Computed values

According to HSE06 on r2SCAN geometries, an O atom (bonded to 2 Ga and 1 Zn; 3.83 Å from the defect) at an O vacancy with one H 3.9 Å away (charge -1; as H on metal; the missing O was bonded to 1 Ga and 3 Zn; the metals nearest to the vacant site are Ga at 1.6 Å, Zn at 1.6 Å, Ga at 2.0 Å, Ga at 3.2 Å and Ga at 3.3 Å) in In-Ga-Zn oxide (amorphous, 1:3:2 metal atomic ratio) (remark: such values missed their lab check; a learned potential made the glass; it may ionize in a larger cell; metals trap two of the electrons, and in HSE06 such forms are almost never as stable as charge +1) has a quadrupole coupling C_Q of ¹⁷O of 5.05 MHz.
According to r2SCAN with semicore states, an O atom (bonded to 1 In and 3 Zn at 1.90 to 2.11 Å) in amorphous oxide of In and Zn in the atomic ratio 1:2 (undefected host, quenched structure no. 3) (remark: such values missed their lab check; a learned potential made the glass; the sign means little, as η is near 1) has a quadrupole coupling C_Q of ¹⁷O of -2.55 MHz.
At the LAK on r2SCAN geometries level, an O atom (bonded to 2 In and 1 Ga; 2.14 Å from the defect) at two interstitial H from a split H2 (charge 0; as one H on metal and a hydroxyl; the metals nearest to either H are In at 1.8 Å, Ga at 2.3 Å, In at 2.7 Å, In at 2.7 Å and In at 2.8 Å) in amorphous oxide of In and Ga in the atomic ratio 1:1 (remark: such values missed their lab check; a learned potential made the glass) shows a quadrupole coupling C_Q of ¹⁷O of 3.64 MHz.
According to LAK on r2SCAN geometries, an O atom (bonded to 1 Ga and 2 Zn at 1.79 to 2.00 Å) in amorphous oxide of Ga and Zn in the atomic ratio 2:1 (undefected host, quenched structure no. 3) (remark: such values missed their lab check; a learned potential made the glass; the sign means little, as η is near 1) has a quadrupole coupling C_Q of ¹⁷O of -4.24 MHz.
At the LAK on r2SCAN geometries level, an O atom (bonded to 3 Ga; 2.38 Å from the defect) at interstitial H (charge +1; as a hydroxyl; nearest metals Ga at 2.3 Å, Ga at 2.4 Å, Ga at 2.4 Å, Ga at 2.5 Å and Ga at 2.9 Å) in glassy Ga2O3 (remark: such values missed their lab check; a learned potential made the glass) shows a quadrupole coupling C_Q of ¹⁷O of 4.55 MHz.
According to DFT (r2SCAN), an O atom (bonded to 4 In; 3.36 Å from the defect) at an O vacancy (charge 0; the missing O was bonded to 3 In and 1 Ga; nearest metals Ga at 1.6 Å, In at 2.0 Å, In at 2.3 Å, In at 2.7 Å and Ga at 3.4 Å) in amorphous oxide of In and Ga in the atomic ratio 3:1 (remark: such values missed their lab check; a learned potential made the glass; it may ionize in a larger cell) has a quadrupole coupling C_Q of ¹⁷O of -2.34 MHz and a field-gradient asymmetry η of 0.64.
According to HSE06 on r2SCAN geometries, an O atom (bonded to 3 Ga; 3.66 Å from the defect) at interstitial H (charge -1; as a hydroxyl; nearest metals Ga at 2.6 Å, In at 2.7 Å, Ga at 2.8 Å, Ga at 3.1 Å and Ga at 3.2 Å) in amorphous oxide of In and Ga in the atomic ratio 1:5 (remark: such values missed their lab check; a learned potential made the glass; metals trap two of the electrons, and in HSE06 such forms are almost never as stable as charge +1; includes a lasting rearrangement of the glass) has a quadrupole coupling C_Q of ¹⁷O of 5.64 MHz.
According to LAK on r2SCAN geometries, an O atom (bonded to 2 In and 1 Zn; 2.64 Å from the defect) at an O vacancy with one H 3.4 Å away (charge -1; as H on metal; the missing O was bonded to 2 In, 1 Ga and 1 Zn; the metals nearest to the vacant site are In at 1.9 Å, In at 1.9 Å, In at 2.5 Å, Zn at 2.5 Å and Ga at 3.3 Å) in In-Ga-Zn oxide (amorphous, 3:1:1 metal atomic ratio) (remark: such values missed their lab check; a learned potential made the glass; metals trap two of the electrons, and in HSE06 such forms are almost never as stable as charge +1) has a quadrupole coupling C_Q of ¹⁷O of 4.08 MHz.